Q: What does DFT (LDA) give for niobium diarsenide in I4/mmm?
A: The density of states within about 0.2 eV of the Fermi energy is 0.456 states/eV per atom and the mean Fermi speed is 8.177 10⁵ m/s.

Task: estimate the PBE+D3(BJ) result for dhcp aluminium in P6_3/mmc.
Answer: density of states within about 0.2 eV of the Fermi energy 0.395 states/eV per atom and mean Fermi speed 13.08 10⁵ m/s

Q: What does MS2 give for PbGe in F-43m (using the SnGe cell parameters)?
A: The density of states within about 0.2 eV of the Fermi energy is 0.116 states/eV per atom.

Q: What does DFT-PBEsol give for RuCu in Cmmm?
A: The density of states within about 0.2 eV of the Fermi energy is 1.281 states/eV per atom and the mean Fermi speed is 3.542 10⁵ m/s.

Task: estimate the DFT-r2SCAN result for Ti2SiGe in Pmmm (P = 15 GPa).
Answer: density of states within about 0.2 eV of the Fermi energy 0.489 states/eV per atom

Task: estimate the revTPSS result for gamma-TiAl in P4/mmm (+2% uniaxial strain along [100], other dimensions held).
Answer: density of states within about 0.2 eV of the Fermi energy 0.873 states/eV per atom, mean Fermi speed 3.779 10⁵ m/s, E(ε) − E(0) 3.385 meV per atom and uniaxial stress (+ tensile, − compressive) 4.179 GPa

Task: estimate the DFT-PBE result for monoclinic Cr3Se4 in C2/m (+1.6% uniaxial strain along [010], other dimensions held).
Answer: density of states within about 0.2 eV of the Fermi energy 0.323 states/eV per atom, near-EF spin polarization 89.76 %, maximum spin magnetic moment on a single atom 3.398 Bohr magnetons, E(ε) − E(0) 1.655 meV per atom and uniaxial stress (+ tensile, − compressive) 1.784 GPa
In experiments on unstrained Cr3Se4 (C2/m), the ordered moment is 4 μB (for Cr, 4.2 K, Cr I site).

Task: estimate the optB88-vdW result for 1T-niobium(IV) telluride in P-3m1 (+2.25% shear deformation between [1-100] and [0001]).
Answer: density of states within about 0.2 eV of the Fermi energy 0.705 states/eV per atom, mean Fermi speed 4.089 10⁵ m/s, E(ε) − E(0) 0.579 meV per atom and shearing stress (τ) 0.292 GPa

Task: estimate the DFT-PBE result for Hf2Ti7 in Amm2.
Answer: density of states within about 0.2 eV of the Fermi energy 0.932 states/eV per atom

Q: What does DFT-PBE give for Zr3Cu4Si2 in P-62m (using the Zr3Cu4Ge2 cell parameters)?
A: The density of states within about 0.2 eV of the Fermi energy is 0.391 states/eV per atom.

Q: What does r2SCAN+rVV10 give for hexagonal Sb2Te in P-3m1 (+1% (0001) biaxial strain, out-of-plane dimension fixed) (remark: doubtful)?
A: The density of states within about 0.2 eV of the Fermi energy is 0.080 states/eV per atom.

Task: estimate the DFT-PBE result for yttrium dialuminide in Fd-3m ((001) biaxial strain, ε = -1%).
Answer: density of states within about 0.2 eV of the Fermi energy 0.590 states/eV per atom, E(ε) − E(0) 2.574 meV per atom and mean in-plane stress σ∥ (positive = tensile) -2.021 GPa

Task: estimate the DFT (LDA) result for CaF2-type cobalt disilicide ((001) biaxial strain, ε = -2%).
Answer: density of states within about 0.2 eV of the Fermi energy 0.343 states/eV per atom and mean Fermi speed 7.405 10⁵ m/s

Task: estimate the DFT-PBE result for MoSi4C5 in P3m1 (+2.4% uniaxial strain parallel to [11-20]).
Answer: density of states within about 0.2 eV of the Fermi energy 0.161 states/eV per atom

Task: estimate the DFT (LDA) result for CuIn2 in Immm (remark: doubtful: it relaxed to a cell whose proportions differ from the given one's by over 8%).
Answer: density of states within about 0.2 eV of the Fermi energy 0.316 states/eV per atom and mean Fermi speed 12.12 10⁵ m/s

Q: What does PBE+D3(BJ) give for ScB3N4 in P-6m2?
A: The density of states within about 0.2 eV of the Fermi energy is 0.129 states/eV per atom.

Q: What does PW91 give for TaVMoSi6 in P2 (at 3 GPa)?
A: The density of states within about 0.2 eV of the Fermi energy is 0.401 states/eV per atom.

Task: estimate the DFT-PBE result for TaNb3VN5 in Cm ((001) biaxial strain, ε = -1.2%).
Answer: density of states within about 0.2 eV of the Fermi energy 0.133 states/eV per atom

Task: estimate the MS2 result for Tl4As3 in R-3m.
Answer: density of states within about 0.2 eV of the Fermi energy 0.523 states/eV per atom

Task: estimate the DFT (LDA) result for Li2BiNbSe6 in P4/m (P = 0.5 GPa).
Answer: density of states within about 0.2 eV of the Fermi energy 0.359 states/eV per atom

Task: estimate the PBE+D3(BJ) result for TaMoS2Se2 in P-6m2 ((0001) biaxial strain, ε = +2.4%).
Answer: density of states within about 0.2 eV of the Fermi energy 0.454 states/eV per atom, E(ε) − E(0) 15.99 meV per atom and mean in-plane stress σ∥ (positive = tensile) 5.309 GPa

Task: estimate the r2SCAN+rVV10 result for IrPd3Si4 in Pm (P = 8 GPa).
Answer: density of states within about 0.2 eV of the Fermi energy 0.210 states/eV per atom

Task: estimate the DFT-PBE result for ReMoO6 in Pmm2 (-1.5% uniaxial strain along [010]).
Answer: density of states within about 0.2 eV of the Fermi energy 0.149 states/eV per atom

Q: What does DFT-PBEsol give for Heusler CrFe2Al?
A: The density of states within about 0.2 eV of the Fermi energy is 1.166 states/eV per atom, the mean Fermi speed is 1.170 10⁵ m/s, the near-EF spin polarization is 79.12 % and the maximum spin magnetic moment on a single atom is 0.970 Bohr magnetons.